Calculated properties

Formula; Symmetry; System; measured; Functional; Remark; Result
HgMg3S4; R3m; -; -; PET-OMat-S (machine-learned potential); -; volume per atom 24.0 Å³/atom
lead cobalt fluoride (PbCo2F6); P-31m; -; -; HSE06; doubtful: it includes the strain energy of another functional's geometry; formation energy from the elements -2.53 eV per atom
intermetallic Ti4IrNi3; R-3m; biaxially strained by -0.8% in the (0001) plane; -; r2SCAN; -; (0001) out-of-plane strain 0.999 %
scandium indium lead chloride (ScInPbCl6); P312; -; -; HSE06; -; electron band mass 3.06 mₑ
intermetallic MnRhNiGa; Pmmm; -; -; r2SCAN; -; "near-Fermi-level density of states (DOS, window half-width ≈ 0.2 eV) 0.333 states/eV per atom; average vF 4.902 10⁵ m/s; spin polarization near EF 8.09 %; modulus of rigidity (Hill average) 61.38 GPa; Young's modulus (Voigt–Reuss–Hill average) 165.1 GPa; maximum local spin moment 3.918 μB"
ilmenite-type calcium stannate; -; shear strain of +1.5% between the [0001] and [1-100] directions; -; LMBJ; -; electron band mass 0.54 mₑ
C8O4Te2; Pnnm; -; -; r2SCAN+D3(BJ); without LO-TO splitting; highest phonon wavenumber at q = 0 (without LO–TO splitting) 1831 cm⁻¹
barium molybdate; I41/amd; -; BaMoO4 (I41/a): static permittivity = 9.3 (ceramic, microwave frequency); PBEsol; -; static dielectric constant κ 7.6
BiSb3SeTe5; -; 2D form, +4% in-plane uniaxial strain perpendicular to the shortest lattice vector, other dimensions fixed; -; PBEsol; -; theoretical energy gap 0.39 eV
HfW3N2; P4mm; -; -; PBEsol; -; "stiffness matrix element C33 561.3 GPa; stiffness matrix element C44 144.6 GPa; νH 0.279; longitudinal acoustic velocity (polycrystalline average) 5.682 km s⁻¹; vt (polycrystal) 3.145 km s⁻¹; elastic Debye temperature θD 450.9 K"
In3Ag3Y3SrBa2; Imm2; -; -; HSE06; -; near-Fermi-level density of states (DOS, window half-width ≈ 0.4 eV) 0.575 states/eV per atom
tantalum aluminum oxide (TaAl2O4); Imma; -; -; BEEF-vdW; -; near-Fermi-level density of states (DOS, window half-width ≈ 0.4 eV) 0.404 states/eV per atom
hafnium nickel carbide (Hf3NiC); Cmcm; -; -; BEEF-vdW; -; volume per atom 16.2 Å³/atom
barium gallium tantalum oxide (Ba4GaTaO8); Cmmm; -; -; r2SCAN; -; "length of lattice vector a 5.760 angstrom; b-axis length 13.27 angstrom; lattice constant c 5.752 angstrom; crystal density 7.012 g cm⁻³; mean nearest-neighbour distance 2.194 angstrom"
hexagonal close-packed palladium; -; -; -; r2SCAN; -; "near-Fermi-level density of states (DOS, window half-width ≈ 0.2 eV) 2.252 states/eV per atom; average vF 2.579 10⁵ m/s; E − E_bcc -8.18 meV/atom"
NbMoMgC; P-3m1; -; -; PET-OMAD-S (machine-learned potential); -; "modulus of rigidity (Hill average) 78.50 GPa; Young's modulus (Voigt–Reuss–Hill average) 194.3 GPa; stiffness matrix element C11 252.9 GPa; stiffness matrix element C12 78.48 GPa; stiffness matrix element C13 66.24 GPa; stiffness matrix element C33 194.8 GPa"
NiAs-type SnIr; -; -; -; optB88-vdW; -; theoretical energy gap 0.00 eV
plutonium germanide (PuGe3); Pm-3m; -; -; LDA; not the ground state; total magnetic moment per atom 1.17 Bohr magnetons per atom
hafnium nitride (Hf3N2); R-3c; -; -; MACE-MPA-0 (machine-learned potential); -; volume per atom 14.0 Å³/atom
intermetallic HfFe2In; P4/mmm; with the lattice vectors of TiFe2In; -; HSE06; -; "near-Fermi-level density of states (DOS, window half-width ≈ 0.2 eV) 0.333 states/eV per atom; spin polarization near EF -15.41 %; maximum local spin moment 2.164 μB"
Hf4Se7Te; P3m1; -; -; r2SCAN+SOC; -; near-Fermi-level density of states (DOS, window half-width ≈ 0.4 eV) 0.164 states/eV per atom
uranium cobalt phosphide (UCo2P2); P4/nmm; -; -; PBEsol; -; volume per atom 13.3 Å³/atom
Ru3Ta3GeSi2; P-62m; -; -; PBEsol; -; formation energy from the elements -0.57 eV per atom
intermetallic AgCu2; Cmcm; shear strain of +4.5% between the [100] and [010] directions; -; MACE-MPA-0 (machine-learned potential); -; "ΔE vs. the undeformed cell 4.201 meV/atom; shear stress component 2.118 GPa"